Simulation summary

Formula; Case; Functional; Remark; C_Q(⁶⁷Zn) [MHz]; EFG asymmetry parameter η
amorphous InGaZnO4 (a-InGaZnO4); "Zn atom (bonded to 5 O; 3.38 Å from the defect) at interstitial H (charge -1; as H on metal; nearest metals Ga at 1.7 Å, Zn at 1.7 Å, Zn at 2.8 Å, Ga at 3.1 Å and Zn at 3.2 Å)"; r2SCAN meta-GGA; "such values missed their lab check; a learned potential made the glass; usually not the lowest form at this charge"; -8.2; 0.59
amorphous phase of In-Ga-Zn-O with 2:1:2 cation stoichiometry; Zn atom (bonded to 4 O at 1.93 to 2.05 Å), no defects, quench #4; r2SCAN meta-GGA; "such values missed their lab check; a learned potential made the glass; the sign means little, as η is near 1"; 17.1; 0.96